First-principles data

At the PBEsol level, BaTa2As2O11 (R-3m) (+3% shear strain between [1-100] and [11-20]) (remark: doubtful) shows an orientationally averaged effective hole mass (harmonic average) of 1.516 m_0.
According to r2SCAN+rVV10, B2PAs (I-42d) (+1.6% axial strain along [001] at fixed cross-section) has an orientationally averaged effective hole mass (harmonic average) of 0.248 m_0, a ΔE vs. the undeformed cell of 3.145 meV atom⁻¹ and a uniaxial tensile stress (negative in compression) of 5.134 GPa.
At the rev-vdW-DF2 level, As2S3 (P-1) (uniaxial strain ε = +0.5% along [010]) shows an orientationally averaged effective hole mass (harmonic average) of 1.282 m_0, a ΔE vs. the undeformed cell of 0.036 meV atom⁻¹ and a uniaxial tensile stress (negative in compression) of 0.061 GPa.
According to r2SCAN+D3(BJ), SiBr4 (I-43m) has an orientationally averaged effective hole mass (harmonic average) of 1.618 m_0.